First-principles data

crystal  symmetry  system  method  remark  defect formation enthalpy ΔHf [eV]
WTaSe4  P-6m2  neutral vacancy on the selenium sublattice (next to 3 W), 24-site supercell, all Δμ = 0 relative to the elemental phases  rev-vdW-DF2  -  3.5
ScCu2N2I  P-6m2  neutral Sc vacancy, 24-atom cell, from the pure elements  LDA  doubtful: it includes the strain energy of another functional's geometry  4.1
potassium palladium(II) chloride  P4/mmm  neutral vacancy on the potassium sublattice, 28-site supercell, all Δμ = 0 relative to the elemental phases  MACE-MPA-0 (machine-learned potential)  -  3.7
Ruddlesden–Popper Ba3Zr2O7  -  neutral vacancy on the zirconium sublattice, 24-site supercell, all Δμ = 0 relative to the elemental phases  PBE  -  15.6
L10 PdPt  -  neutral vacancy on the palladium sublattice, 32-atom cell, Pt-rich growth conditions  r2SCAN+D3(BJ)-ATM  -  1.0
galena (PbS)  Fm-3m  neutral Pb vacancy, 32-atom cell, S-rich  rSCAN  doubtful: it includes the strain energy of another functional's geometry  1.4
HfIr3  Pm-3m  neutral oxygen interstitial defect, 32-atom cell, Hf-rich growth conditions  MS2  doubtful: it includes the strain energy of another functional's geometry  0.4
cesium monosilicide  Cmcm  neutral boron interstitial defect, 36-atom cell, Cs-rich growth conditions  optB88-vdW  doubtful: it includes the strain energy of another functional's geometry  1.2